1. trigonal S$_{7}$SeSn$_{2}$Ta$_{2}$ [P3m1, no. 156]: r2SCAN+D3(BJ) calculated band gap E$_{g}$ 0.00 eV
2. tetragonal In$_{2}$N$_{4}$SiZn [I-42m, no. 121]: MACE-MPA-0+D3(BJ) (machine-learned potential) volume 12.7 Å³ per atom
3. α-calcium fluoride: r²SCAN calculated E$_{g}$^dir 8.293 eV; vs experimental value: smallest direct gap 11.7 eV (fluorite, single crystal, Γ15-Γ1 interband transition, above exciton peak, reflection spectra)
4. YTlSe2 [R-3m]: SOGGA volume 27.4 Å³ per atom
5. La3AuZn2 [P4/mmm]: vdW-DF2 E$_{form}$ -0.60 eV/atom
6. Ba3PtO4 [I4/mmm], +0.5% biaxial strain in the (001) plane: LDA volume 17.4 Å³ per atom
7. rhombohedral CaFNSr [R3m, no. 160]: DD-r2SCANH calculated E$_{g}$^dir 3.398 eV
8. trigonal Al$_{2}$GaN$_{4}$Sc [P3m1, no. 156], uniaxial strain ∥ [0001]: +1%: PET-OMat-S (machine-learned potential) volume 11.9 Å³ per atom
9. tetragonal AuCaRuSi$_{2}$ [I-4m2, no. 119]: GGA-PBEsol volume 17.0 Å³ per atom
10. In5P2N2Sb [Cm]: HSE N(E) within ~0.4 eV of E$_{F}$ 0.074 states/eV per atom
11. tetragonal LaLuMg$_{3}$Sc [I4/mmm, no. 139]: MACE-MPA-0 (machine-learned potential) softest optical mode frequency at q = 0 (negative if unstable) 41.14 cm-1
12. Mg3Zn2STe4 [Cm]: PET-MAD-S 1.6 (machine-learned potential) (remark: without LO-TO splitting) highest-frequency Γ mode without LO–TO splitting 323 cm-1
13. CaAuAg3 [I4mm]: r²SCAN volume 21.5 Å³ per atom
14. rock-salt sodium bromide [Fm-3m, no. 225], uniaxial strain ∥ [110]: +2%: HSE06@PBE calculated E$_{g}$^dir 5.215 eV; vs experimental value: unstrained NaBr (rock-salt, Fm-3m): band gap 7.5 eV (approximate)
15. rhombohedral BaNi$_{2}$Si [R-3m, no. 166]: r²SCAN E$_{form}$ -0.44 eV/atom
16. rhombohedral CrF$_{6}$Y [R-3, no. 148], in the unit cell of BiCrF$_{6}$: r²SCAN (remark: without LO-TO splitting) highest-frequency Γ mode without LO–TO splitting 611 cm-1
17. orthorhombic Hg$_{4}$MgSTe$_{4}$ [Imm2, no. 44], uniaxial strain ∥ [001]: -1%: PBEsol+D3 strain-induced change in total energy 0.115 meV/atom, uniaxial normal stress (compression negative) -0.153 GPa
18. tetragonal Al$_{2}$AsCuSe$_{2}$ [I-4m2, no. 119]: LDA+U bulk modulus B$_{0}$ 76 GPa
19. NbW4VC6 [P-6m2]: r²SCAN N(E) within ~0.4 eV of E$_{F}$ 0.406 states/eV per atom
20. HfZrS4 [P2/m]: RS-DDH calculated band gap E$_{g}$ 1.72 eV
21. BeCdZn2Se4 [Cm]: r²SCAN softest optical mode frequency at q = 0 (negative if unstable) 46.65 cm-1, mean electronic dielectric constant ε$_{∞}$ 6.245, orientationally averaged refractive index in the long-wavelength limit 2.499
22. orthorhombic I$_{5}$LiNa$_{4}$ [Immm, no. 71]: PET-OMat-S (machine-learned potential) (remark: without LO-TO splitting) highest-frequency Γ mode without LO–TO splitting 197 cm-1
23. TiNiCuAl [F-43m], at 8 GPa: vdW-DF-cx N(E) within ~0.2 eV of E$_{F}$ 0.489 states/eV per atom, Fermi-surface average of v$_{F}$ 3.196 10⁵ m/s
24. rhombohedral C$_{2}$Ge$_{5}$Sn [R3m, no. 160], biaxially strained by +1.5% in the (0001) plane, cell otherwise fixed: HSE calculated band gap E$_{g}$ 0.00 eV
25. monoclinic At$_{4}$CdZn [P2/m, no. 10]: r2SCAN+D3(BJ) highest zone-center phonon frequency of the computed cell 134.7 cm-1, ΔH$_{mix}$ relative to CdAt$_{2}$ (P-3m1) and ZnAt$_{2}$ (P-3m1) 7.680 meV/atom
26. CaPbO2S [P4mm]: GGA-PBEsol calculated band gap E$_{g}$ 0.00 eV
27. tetragonal NbTa$_{2}$W$_{5}$ [I4/mmm, no. 139]: HSE (remark: without LO-TO splitting) highest-frequency Γ mode without LO–TO splitting 254 cm-1
28. hexagonal SiSn$_{2}$Ti$_{3}$Zr$_{3}$ [P-62m, no. 189]: PET-OMAD-S (machine-learned potential) bulk modulus B$_{0}$ 108 GPa
29. tetragonal Ag$_{2}$ZnSnS$_{4}$ (silver zinc tin sulfide) [I-42m, no. 121]: LDA E$_{form}$ -0.43 eV/atom
30. orthorhombic NY$_{3}$Zn [Pmmm, no. 47], in the unit cell of MgY$_{3}$N: r²SCAN average nearest-neighbour interatomic distance 2.640 Å, average distance from the Zn site to its 12 nearest neighbors 3.489 Å
31. zinc-blende mercury telluride, ε$_{biax}$ = +0.5% in the (110) plane: r²SCAN crystal density 7.633 g/cm^3, average nearest-neighbour interatomic distance 2.851 Å, minimum first-shell distance around Hg 2.851 Å, first-shell Hg bond distance (max.) 2.853 Å, out-of-plane strain ε$_{⊥}$ for the (110) orientation -0.499 %; vs experimental value: unstrained HgTe (zincblende, F-43m): density 8.12 g/cm³ (300 K)
32. tetragonal As$_{4}$GeMg$_{2}$Pb [I-4, no. 82]: r²SCAN softest optical mode frequency at q = 0 (negative if unstable) 60.02 cm-1